SrMg4Ir [Pmma]
functional: r²SCAN
reflectance at 450 nm: 53 %
reflectance at 550 nm: 57 %
reflectance at 633 nm: 64 %
reflectance at 650 nm: 65 %

Ga4Zn3PdLa2 [P-4m2]
functional: r²SCAN
reflectance at 450 nm: 54 %
reflectance at 550 nm: 58 %
reflectance at 633 nm: 60 %
reflectance at 650 nm: 60 %

La4Sb3N2 [C2/m]
functional: r2SCAN+rVV10
density of states at the Fermi level with spin-orbit coupling: 0.51 per eV per atom

Bi2ErO4Br [P4/mmm]
functional: r²SCAN
principal EFG component Vzz at the Bi site: -24.3 ×10²¹ V/m²
EFG asymmetry parameter η at the Bi site: 0.00
Bi NQCC (absolute value): 248 MHz
highest ν_NQR(Bi): 41.3 MHz
principal EFG component Vzz at the O site: 6.25 ×10²¹ V/m²
EFG asymmetry parameter η at the O site: 0.92

Zr2RhSi [Pmc21]
functional: r²SCAN
real permittivity ε′ at 633 nm: -0.77
ε2 at 633 nm: 27

AgLaPoS [R-3m]
functional: r2SCAN+rVV10
principal EFG component Vzz at the La site: 3.00 ×10²¹ V/m²
EFG asymmetry parameter η at the La site: 0.00
La NQCC (absolute value): 15.0 MHz
highest ν_NQR(La): 3.21 MHz
principal EFG component Vzz at the Ag site: -0.86 ×10²¹ V/m²
EFG asymmetry parameter η at the Ag site: 0.00

Al2VO5 [Cmcm]
functional: r2SCAN+U
⟨μ_spin(V)⟩ including induced moments: 1 μB

Rh4Dy3Ge13 [Pm-3n]
functional: r²SCAN
5d orbital population per Dy atom (occupied states): 2.2
mean energy of the filled dysprosium 5d states measured from the Fermi level: -3.59 eV
4d orbital population per Rh atom (occupied states): 8.3
mean energy of the filled rhodium 4d states measured from the Fermi level: -3.52 eV
4s orbital population per Ge atom (occupied states): 1.5
mean energy of the filled germanium 4s states measured from the Fermi level: -8.55 eV

Be2K2O3 [P21/c]
functional: r2SCAN shifted to the HSE06 gap
lowest photon energy with direct absorption coefficient α_dir ≥ 1 μm⁻¹: 5.92 eV
calculated absorption onset energy minus bandgap: 0.81 eV
lowest photon energy with direct absorption coefficient α_dir ≥ 10 μm⁻¹: 6.98 eV
direct optical absorption coefficient α at λ = 589 nm: 0.00 per μm
maximum theoretical PV efficiency for a 0.5-micrometer-thick absorber (direct absorption only): 0.0 %

IrAsP [P21]
functional: r2SCAN + SOC
spin-orbit-induced spin splitting in the valence band: 7 meV
conduction-band spin splitting Δc: 0.00 meV
spin-splitting parameter α of the conduction band: 0.08 eV Å

NbOCl3 [P-421m]
functional: HSE
calculated min. direct gap: 4.14 eV
calculated band gap with SOC: 4.05 eV

AlCdRbF6 [Imma]
functional: r²SCAN
Al–F nearest-neighbor distance: 1.80 Å
Cd–F nearest-neighbor distance: 2.17 Å
Rb–F nearest-neighbor distance: 2.90 Å

Sr2Au3In5 [Cmc21]
functional: r²SCAN
enthalpy of formation: -0.59 eV per atom

WCa2BaN4 [Pmn21]
functional: r2SCAN + SOC
band gap Eg including spin-orbit coupling (r2SCAN): 2.96 eV

BiBa8P4 [C2/m]
functional: r2SCAN+rVV10
ħω_p: 0.61 eV
RMS Fermi velocity: 2.08 ×10⁵ m/s
ρλ: 319 ×10⁻¹⁶ Ω m²
lowest plasma frequency ωp: 0.45 eV
ωp,max: 0.71 eV
ρ0λ along the best axis: 214 ×10⁻¹⁶ Ω m²

C14H9IN4O2 [P21]
functional: r2SCAN+rVV10 shifted to the HSE06 gap
refractive index n along [010] at λ = 589 nm: 1.84
refractive index at 589 nm for light polarized at 20° to a: 1.93
refractive index at 589 nm at 14° to the c axis: 2.13

Sn2Na6Se7 [C2/c]
functional: HSE
calculated E_gap: 2.41 eV

As2Cl4F6 [P4/n]
functional: r2SCAN+rVV10
energy above the convex hull: 0.0 meV per atom
atomization energy per atom: 3.08 eV per atom
mass density: 3.02 g/cm^3

Ba2GdC2O6F3 [Pbcn]
functional: r²SCAN
Gd NQCC (absolute value): 96.7 MHz
highest ν_NQR(Gd): 50.7 MHz
principal EFG component Vzz at the C site: 2.96 ×10²¹ V/m²
EFG asymmetry parameter η at the C site: 0.10

C4H13NO6P2Zn [P-1]
functional: r2SCAN+rVV10 shifted to the HSE06 gap
lowest photon energy with direct absorption coefficient α_dir ≥ 1 μm⁻¹: 7.08 eV
calculated absorption onset energy minus bandgap: 0.17 eV
lowest photon energy with direct absorption coefficient α_dir ≥ 10 μm⁻¹: 7.94 eV
direct optical absorption coefficient α at λ = 589 nm: 0.00 per μm
maximum theoretical PV efficiency for a 0.5-micrometer-thick absorber (direct absorption only): 0.0 %

C12H30O24Sm2 [P-1]
functional: r2SCAN+rVV10
hole DOS effective mass: 9.2 m0
valence band effective density of states Nv at 300 K: 7e+20 cm⁻³
valence-band separation Ev1 − Ev2: 0.17 eV

AgGa2O2(AsO4) [C2/c]
functional: r²SCAN
volume: 13.4 A^3/atom

LaRuIrGe2 [I-4m2]
functional: r²SCAN
5d orbital population per Ir atom (occupied states): 8.0
mean energy of the filled iridium 5d states measured from the Fermi level: -3.19 eV
4s orbital population per Ge atom (occupied states): 1.3
mean energy of the filled germanium 4s states measured from the Fermi level: -9.50 eV
4p orbital population per Ge atom (occupied states): 2.7
mean energy of the filled germanium 4p states measured from the Fermi level: -3.77 eV

WMnLaSrO6 [I-4]
functional: HSE
calculated min. direct gap: 1.40 eV